Simulation summary

amorphous-phase TiSi2O6, reaction Si-O + H2O → Si-OH + H-O of one molecule with one Si-O bond, one low-TS site: 1.61 Å Si–O bond, target Si with 4 O nearest neighbours, departing O with 1 Si and 2 Ti nearest neighbours at angles of 111° and 138° to the bond, after reaction (product) / r2SCAN+rVV10 (remark: a learned potential made the glass; other bonds change too; the attacked bond doesn't fully break) / distance from the attacked Si to the leaving O: 1.84 Å / distance from the attacked Si to the molecule's O: 1.76 Å / distance from the molecule's O to the transferred H: 2.23 Å / distance from the leaving O to the transferred H: 0.97 Å
amorphous MgSiO3, reaction Si-O + HCl → Si-Cl + H-O of one molecule with one Si-O bond, at one 1.62 Å bond picked as typical, with the attacked Si bonded to 4 O, and the leaving O to 1 Si and 2 Mg at angles of 97° and 129° to the bond, in the product / r2SCAN+rVV10 (remark: a learned potential made the glass; other bonds change too; the molecule splits at another bond first) / distance from the attacked Si to the leaving O: 2.75 Å / distance from the attacked Si to the molecule's Cl: 2.48 Å / distance from the molecule's Cl to the transferred H: 2.12 Å / distance from the leaving O to the transferred H: 0.98 Å
borophosphosilicate glass with three B and two P to 14 Si (modelled as Si28B6P4O75), reaction Si-O + HBr → Si-Br + H-O of one molecule with one Si-O bond, at one 1.61 Å bond picked as typical, with the attacked Si bonded to 4 O, and the leaving O to 2 Si at an angle of 150° to the bond, in the product / r2SCAN+rVV10 (remark: the glass is a bond-switching model) / distance from the attacked Si to the leaving O: 3.39 Å / distance from the attacked Si to the molecule's Br: 2.19 Å / distance from the molecule's Br to the transferred H: 2.70 Å / distance from the leaving O to the transferred H: 0.96 Å
hydrogen-free a-SiOC containing 9 at.% carbon (Si42C10O64 cell), reaction Si-O + H2S → Si-SH + H-O of one molecule with one Si-O bond, product, one typical site with d(Si–O) = 1.67 Å and ∠Si–O–Si = 131° before reaction, attacked Si bound to 3 O + 1 C, leaving O to 2 Si / r2SCAN+rVV10 (remark: the glass is a bond-switching model) / distance from the attacked Si to the leaving O: 4.25 Å / distance from the attacked Si to the molecule's S: 2.07 Å / distance from the molecule's S to the transferred H: 2.42 Å / distance from the leaving O to the transferred H: 0.97 Å